{"formula": "As2OSi2", "sg": "#36", "case": "biaxially strained by -2.25% in the (100) plane, cell otherwise fixed", "xc": "PBEsol", "average nearest-neighbour interatomic distance [Å]": 1.942, "minimum first-shell distance around O [Å]": 1.674, "largest O–ligand distance in the first coordination shell [Å]": 1.674}
{"formula": "rutile IrO2", "case": "biaxially strained by +2% in the (110) plane, cell otherwise fixed", "xc": "r2SCAN", "average nearest-neighbour interatomic distance [Å]": 1.994, "minimum first-shell distance around Ir [Å]": 1.975, "largest Ir–ligand distance in the first coordination shell [Å]": 2.040}
{"formula": "Mo3S8W", "sg": "#8", "case": "+1.5% axial strain along [001] at fixed cross-section", "xc": "PBE+D3(BJ)", "average nearest-neighbour interatomic distance [Å]": 2.404, "minimum first-shell distance around S [Å]": 2.402, "largest S–ligand distance in the first coordination shell [Å]": 2.421}
{"formula": "GaInSe3", "sg": "#155", "case": "constrained to the InGaS3 lattice", "xc": "r2SCAN", "average nearest-neighbour interatomic distance [Å]": 2.482, "average Se-site bond length (4 nearest neighbors) [Å]": 2.556}
{"formula": "Ge3Si5Sn4", "sg": "#8", "case": "biaxially strained by +2% in the (010) plane, cell otherwise fixed", "xc": "LDA", "average nearest-neighbour interatomic distance [Å]": 2.459, "minimum first-shell distance around Si [Å]": 2.333, "largest Si–ligand distance in the first coordination shell [Å]": 2.664}
{"formula": "CFe4", "sg": "#215", "case": "constrained to the Fe4N lattice", "xc": "PBE", "average nearest-neighbour interatomic distance [Å]": 1.797, "average C-site bond length (4 nearest neighbors) [Å]": 1.797}
{"formula": "WAg3", "sg": "I4/mmm", "case": "on the lattice of WPt3", "xc": "PBE", "average nearest-neighbour interatomic distance [Å]": 2.770, "average Ag-site bond length (12 nearest neighbors) [Å]": 2.798}
{"formula": "MnP-type NiSi", "sg": "#62", "case": "+2.25% [100]/[010] shear strain", "xc": "PBE", "average nearest-neighbour interatomic distance [Å]": 2.287, "minimum first-shell distance around Si [Å]": 2.287, "largest Si–ligand distance in the first coordination shell [Å]": 2.696}
{"formula": "In3Lu", "sg": "#221", "case": "constrained to the LaIn3 lattice", "xc": "r2SCAN", "average nearest-neighbour interatomic distance [Å]": 3.370, "average Lu-site bond length (12 nearest neighbors) [Å]": 3.370}
{"formula": "Ga2O4Zn", "sg": "#227", "case": "constrained to the ZnAl2O4 lattice", "xc": "LDA", "average nearest-neighbour interatomic distance [Å]": 1.893, "average Ga-site bond length (6 nearest neighbors) [Å]": 1.928}
{"formula": "Bi2GeSnTe5", "sg": "#160", "case": "+1.5% [1-100]/[0001] shear strain", "xc": "rev-vdW-DF2", "average nearest-neighbour interatomic distance [Å]": 3.025, "minimum first-shell distance around Te [Å]": 2.863, "largest Te–ligand distance in the first coordination shell [Å]": 3.419}
{"formula": "MoSTe3W", "sg": "#156", "case": "+2.4% axial strain along [1-100] at fixed cross-section", "xc": "rVV10", "average nearest-neighbour interatomic distance [Å]": 2.671, "minimum first-shell distance around Te [Å]": 2.753, "largest Te–ligand distance in the first coordination shell [Å]": 2.787}